Calculated properties

| crystal | symmetry | case | functional | remark | result |
|---|---|---|---|---|---|
| Zn3BeN2O | No. 123 | - | HSE06 hybrid DFT | doubtful: it includes the strain energy of another functional's geometry | energy of formation -0.41 eV per atom |
| Ir3In | No. 221 | - | HSE06 hybrid DFT | doubtful | mean Fermi velocity 4.080 10⁵ m/s |
| Fr2AgBiBr3Cl3 | Fmm2 | - | HSE06 hybrid DFT | doubtful: it includes the strain energy of another functional's geometry | energy of mixing from Fr2AgBiCl6 and Fr2AgBiBr6 in the Fm-3m structure 4.114 meV/atom |
| MoNi2 | No. 15 | - | GGA-PBEsol | - | volume 11.9 Å³ per atom |
| Cu2CdPbS2Se2 | No. 5 | +1.2% [010]/[100] shear strain | PET-MAD-S 1.6 (machine-learned potential) | without LO-TO splitting | top optical phonon 284 cm⁻¹ |
| MgCdInBi | No. 47 | -2.4% [001] uniaxial strain | GGA-PBEsol | - | density of states within about 0.2 eV of the Fermi level 0.420 states/eV per atom; mean Fermi velocity 9.229 10⁵ m/s; energy relative to the unstrained cell 1.885 meV/atom; uniaxial stress, positive in tension -0.748 GPa |
| CaMn2Si2N | No. 139 | - | r2SCAN meta-GGA | not the ground state | energy of formation -0.55 eV per atom |
| La2Ga2AlAs5 | I-4m2 | - | HSE06 hybrid DFT | - | volume 28.9 Å³ per atom |
| BaHfSe3 | No. 167 | - | HSE06 hybrid DFT | - | theoretical smallest direct gap 1.484 eV |
| ZrMgSi | No. 187 | - | HSE06 hybrid DFT | - | elastic Debye temperature 435.5 K |
| BCl3 | P63/m | - | vdW-DF3-opt2 | - | lowest optical phonon at the zone centre (negative if imaginary) 45.64 cm⁻¹ |
| RbKAgAs | No. 11 | - | GGA-PBEsol | - | lowest optical phonon at the zone centre (negative if imaginary) 55.87 cm⁻¹ |
| LaNi2Mg | No. 166 | constrained to the LaNi2In lattice | r2SCAN meta-GGA | - | resistivity at 300 K 32.5 μΩ cm |
| Ge2Si3C3 | P3m1 | +4.5% shear strain between [11-20] and [1-100] | GFN1-xTB (tight binding) | without LO-TO splitting | top optical phonon 700 cm⁻¹ |
| CdMgSTe | Pmm2 | -2.25% biaxial strain in the (100) plane, other dimensions held | r2SCAN meta-GGA | - | energy relative to the unstrained cell 10.31 meV/atom; mean in-plane stress, positive in tension -2.660 GPa |
| Li4GaBr5 | No. 87 | - | PET-OMat-S (machine-learned potential) | - | volume 23.5 Å³ per atom |
| InGaAl2Sb4 | No. 111 | - | GGA-PBEsol | - | mean electron mass 0.12 electron masses |
| YCuSe2 | No. 166 | - | PBEsol+U | - | mean electron mass 0.64 electron masses |
| Hf2VSSe5 | P3m1 | - | GGA-PBEsol | - | density of states within about 0.2 eV of the Fermi level 0.266 states/eV per atom; spin polarisation near the Fermi level 71.28 %; largest spin moment on one atom 1.563 μB |
| Mg5Se2Te3 | No. 119 | -1.6% [001] uniaxial strain | optB88-vdW | - | volume 30.7 Å³ per atom |
| Sn4GeTe5 | No. 79 | +2.25% [100]/[001] shear strain | HISS | - | theoretical smallest direct gap 0.537 eV; energy relative to the unstrained cell -4.313 meV/atom; shear stress -0.275 GPa |
| TiRu3C | No. 221 | constrained to the ZrRu3C lattice | GGA-PBEsol | without LO-TO splitting | top optical phonon 529 cm⁻¹ |
| NbIrZn | No. 189 | - | PET-OMat-S (machine-learned potential) | - | energy of formation -0.40 eV per atom |
| HfZr2S6 | No. 12 | - | rVV10 | - | theoretical band gap 0.84 eV |